* AgLuF$_{4}$ [P4/mmm, no. 123]: WC formation energy per atom -3.0 eV per atom
* ordered Ga$_{0.75}$Al$_{0.25}$Sb$_{0.25}$As$_{0.75}$ [Amm2, no. 38]: SCAN+rVV10 (remark: doubtful: it includes the strain energy of another functional's geometry) formation energy per atom -0.3 eV per atom
* VHf$_{3}$N$_{4}$ [Pmmm, no. 47]: MACE-MPA-0 (machine-learned potential) formation energy per atom -1.6 eV per atom
* TiMo3C2N2 [P-3m1]: mBEEF (remark: doubtful: it includes the strain energy of another functional's geometry) formation energy per atom -0.4 eV per atom
* Al$_{4}$N$_{3}$P [Cm, no. 8]: DFT-PBEsol formation energy per atom -1.0 eV per atom
* IrAsS [Pca2$_{1}$, no. 29]: rev-vdW-DF2 (remark: doubtful: it includes the strain energy of another functional's geometry) formation energy per atom -0.6 eV per atom
* TlCu$_{4}$Mg [F$\bar{4}$3m, no. 216]: WC formation energy per atom 0.0 eV per atom
* PdAuYLa [F$\bar{4}$3m, no. 216]: OFR2 formation energy per atom -0.8 eV per atom
* ordered Sr$_{0.5}$Ca$_{1.5}$Ag$_{3}$In [R3m, no. 160]: hybrid DFT (HSE06) formation energy per atom -0.3 eV per atom
* NiGaP [F-43m]: BLYP formation energy per atom -0.2 eV per atom
* ordered Zr$_{0.5}$Ti$_{0.5}$N [R$\bar{3}$m, no. 166]: r²SCAN+SOC formation energy per atom -1.9 eV per atom
* MgCaSe$_{2}$ [P4/mmm, no. 123]: DFT-PBEsol formation energy per atom -1.6 eV per atom
* PdAuCa$_{2}$ [P4/mmm, no. 123]: OFR2 formation energy per atom -0.7 eV per atom
* In$_{4}$NiCoY$_{2}$ [Amm2, no. 38]: hybrid DFT (HSE06) formation energy per atom -0.4 eV per atom
* TaVCo2Sb2 [P-4m2]: hybrid DFT (HSE06) formation energy per atom -0.2 eV per atom
* ordered NaHf$_{1.5}$Zr$_{0.5}$N$_{3}$ [Cm, no. 8]: optB88-vdW (remark: doubtful: it includes the strain energy of another functional's geometry) formation energy per atom -1.9 eV per atom
* ordered MoIn$_{0.5}$Ga$_{0.5}$O$_{3}$ [Pm, no. 6]: optPBE-vdW formation energy per atom -1.6 eV per atom
* Zr4PtCu [Cmmm]: DFT-PBEsol formation energy per atom -0.4 eV per atom
* AlRu$_{5}$ [P$\bar{6}$m2, no. 187]: hybrid DFT (HSE06) (remark: doubtful: it includes the strain energy of another functional's geometry) formation energy per atom -0.1 eV per atom
* Mg2ZrO4 [Pbam]: DFT (r2SCAN) formation energy per atom -3.2 eV per atom
* Al$_{2}$PdV [P4/mmm, no. 123]: DFT-PBEsol formation energy per atom -0.5 eV per atom
* GaAu$_{2}$BaGe [I$\bar{4}$m2, no. 119]: rev-vdW-DF2 formation energy per atom -0.6 eV per atom
* InAu$_{3}$ [P4/mmm, no. 123]: DFT (LDA) formation energy per atom -0.1 eV per atom
* SrTeF$_{6}$ [C2/m, no. 12]: hybrid DFT (HSE06) formation energy per atom -2.8 eV per atom
* AlAgTa [Imma, no. 74]: r²SCAN+rVV10 formation energy per atom 0.0 eV per atom
* Ba$_{4}$As [Pm$\bar{3}$m, no. 221]: WC formation energy per atom -0.3 eV per atom
* Ta2AsP [Pmc21]: hybrid DFT (HSE06) formation energy per atom -0.8 eV per atom
* Cd2Be4S3Se3 [P3m1]: DFT-PBEsol formation energy per atom -0.7 eV per atom
* ordered Zr$_{0.25}$Ti$_{0.25}$Hf$_{0.5}$O$_{2}$ [C222, no. 21]: DFT (r2SCAN) formation energy per atom -3.6 eV per atom
* W2S5O [C2/m]: hybrid DFT (HSE06) (remark: doubtful: it relaxed to a cell whose proportions differ from the given one's by over 8%) formation energy per atom -0.4 eV per atom
* WRu5Si4 [P4/mmm]: DFT (r2SCAN) formation energy per atom -0.5 eV per atom
* TlCsSe [C2/m, no. 12]: rMS-RPBEl formation energy per atom -0.8 eV per atom